{"compound": "monoclinic ordered CdS₀.₇₅Se₀.₂₅", "space_group": "Pm, #6", "system": "neutral v_S (site 3 of 3), supercell of 32 atoms", "method": "HSE", "mean outward relaxation of the nearest neighbours around the defect [Å]": -0.245, "displacement d_max of the most displaced host atom [Å]": 0.747}
{"compound": "orthorhombic BaSr₂FeO₅ (barium strontium iron oxide)", "space_group": "Immm, #71", "system": "(0 1 0)-oriented surface, 5.8 Å thick film", "method": "SevenNet-l3i5 (machine-learned potential)", "surface formation energy [J m-2]": 1.02}
{"compound": "monoclinic SrCu₂In₅ intermetallic", "space_group": "C2/m, #12", "system": "(0 0 1)-oriented surface, 8.1 Å thick film", "method": "HSE", "remark": "doubtful: it includes the strain energy of another functional's geometry", "surface formation energy [J m-2]": 0.68}
{"compound": "orthorhombic RbKPtTe₂ (rubidium potassium platinum telluride)", "space_group": "Imm2, #44", "system": "(1 0 0)-oriented surface, 8.0 Å thick film", "method": "sX-LDA", "remark": "doubtful: it includes the strain energy of another functional's geometry", "surface formation energy [J m-2]": 0.71}
{"compound": "Sc2NiAs", "space_group": "Amm2", "system": "(010) surface, 5.5 Å film", "method": "r2SCAN+rVV10", "workfunction [eV]": 3.94}
{"compound": "Zr2IrCo", "space_group": "P4/mmm", "system": "Sc substituting for Zr, 1 in 16", "method": "r²SCAN", "remark": "not the ground state", "electronic density of states near the Fermi level (within about 0.4 eV) [states/eV per atom]": 0.564, "spin polarization near the Fermi level [%]": 34.73, "net spin magnetization integrated over the cell [μB]": 12.53, "maximum spin magnetic moment on a single atom [μB]": 1.690}
{"compound": "tetragonal ordered InAs₀.₇₅Sb₀.₂₅", "space_group": "P-4m2, #115", "system": "Sn_As (site 2 of 2), 1 in every 12 substituted", "method": "r²SCAN", "theoretical E_LUMO − E_HOMO [eV]": 0.000}
{"compound": "monoclinic NiCu₄Al₂ intermetallic", "space_group": "Cm, #8", "system": "(0 1 0)-oriented surface, 3.6 Å thick film", "method": "LDA", "remark": "doubtful", "electronic density of states near the Fermi level (within about 0.2 eV) [states/eV per atom]": 0.523}